Calculated properties

- LiNi2Ga (space group I4/mmm): GGA-PBE density 6.96 g/cm³, energy above competing phases -49 meV/atom, cohesive energy 3.77 eV/atom, states at Fermi level 0.30 per eV per atom
- CaAgF4 (space group #140): r2SCAN meta-GGA mass that the first step gives off as F2 5.7 %
- zircon-type hafnium silicate: r²SCAN0 calculated band gap 8.48 eV [measured: HfSiO4 (amorphous): band gap 6.0 eV]
- Rb5Fe3Cl12 (space group #42): r²SCAN+U+rVV10 density 2.92 g/cm³
- ZrCoAs (space group P63mc): r2SCAN meta-GGA formation energy -0.79 eV/atom
- pyrite-type manganese disulfide: r2SCAN meta-GGA density 3.56 g/cm³, energy above competing phases 64 meV/atom, cohesive energy 3.76 eV/atom [measured: density 3.463 g/cm³ (cubic)]
- K2CuNbSe4 (space group #70): r²SCAN+rVV10 volume 28.4 Å³/atom
- BiFeO4 (space group #13): r2SCAN meta-GGA magnetic moment 0.00 μB/atom
- Sm2MoSiO8 (space group #119): a learned potential, quasi-harmonic to first order, on a structure that the potential relaxed and DFT didn't mean linear thermal expansion at 300 K by a learned potential 1.2 10⁻⁶/K, mean linear thermal expansion from 300 to 1000 K by a learned potential 2.1 10⁻⁶/K, mean Grüneisen parameter at 300 K by a learned potential 0.22, thermal pressure coefficient at 300 K by a learned potential 0.48 MPa/K, thermal expansion along a at 300 K by a learned potential -1.7 10⁻⁶/K, thermal expansion along b at 300 K by a learned potential -1.7 10⁻⁶/K
- RbCuBr3 (space group #140): r²SCAN+rVV10 bulk modulus 22 GPa
- RaFeO3 (space group R-3m): r²SCAN+U (remark: the magnetic order is undecided) largest atomic moment 3.71 μB, magnetisation 0.33 T, size of the spin polarisation at Fermi level 100 %, lead of parallel spins over the best other order -33 meV per magnetic atom
- cesium bromodiiodide (space group #62): r²SCAN+rVV10 volume 42.5 Å³/atom
- Ta2O4TeI (space group #6): mBJ calculated excess of the least direct gap over the band gap in mBJ 0.01 eV
- rhombohedral cesium germanium iodide: G₀W₀@r²SCAN (with r²SCAN's spin-orbit coupling added) calculated least direct gap by G0W0 with spin-orbit coupling 1.33 eV, calculated excess of the least direct gap over the band gap by G0W0 with spin-orbit coupling 0.00 eV
- Li2SnSe3 (space group #44): r²SCAN+rVV10 formation energy -0.94 eV/atom
- SCl2·H2O (space group #4): r²SCAN+D4 calculated band gap 2.46 eV
- Cs2MgSn (space group #63), without spin polarization: r2SCAN meta-GGA volume 48.1 Å³/atom
- L21 Ni2MnGa: GGA-PBE density 8.22 g/cm³, energy above competing phases 9 meV/atom, cohesive energy 4.28 eV/atom, states at Fermi level 0.67 per eV per atom [measured: density 8.13 g/cm³ (L21, powder, X-ray density from cell 5.825 A, X-ray diffraction)]
- SmCl2F (space group C2/c): r2SCAN meta-GGA (remark: 4f moments left out) magnetic moment 0.00 μB/atom
- chalcopyrite LiGaTe2 (space group I-42d): HSE06 hybrid DFT magnetic moment 0.00 μB/atom
- silver(II) fluoride (space group #61): GGA-PBE magnetic moment 0.00 μB/atom
- Rb4Cu2Cd5S8 (space group P-42m): r2SCAN meta-GGA volume 25.5 Å³/atom
- WCr2MnB4 (space group #44): GGA-PBE formation energy -0.46 eV/atom
- Be2OF2 (space group Cmc21): r²SCAN+rVV10 formation energy -3.28 eV/atom
- cesium stannate (space group #63): r2SCAN meta-GGA formation energy -1.75 eV/atom
- LiCuFe2Se4 (space group #111): r2SCAN meta-GGA volume 22.6 Å³/atom
- Ti6OsSi (space group #200): r2SCAN meta-GGA density 6.68 g/cm³, cohesive energy 5.51 eV/atom, states at Fermi level 0.67 per eV per atom
- MnNiSb (space group P63mc): r2SCAN meta-GGA formation energy -0.22 eV/atom
- NaAl(CO3)2 (space group R3): r2SCAN meta-GGA density 2.74 g/cm³, energy above competing phases 30 meV/atom, cohesive energy 5.75 eV/atom
- GaVF6 (space group #148): HSE06 hybrid DFT calculated band gap 3.73 eV
- Ra3In2O5Cl2 (space group #139): r2SCAN meta-GGA volume 19.9 Å³/atom
- lutetium fluoride (space group #148): r²SCAN+D4 formation energy -4.19 eV/atom [measured: LuF3 (orthorhombic, Pnma): formation enthalpy -1701 kJ/mol, or -4.407 eV/atom]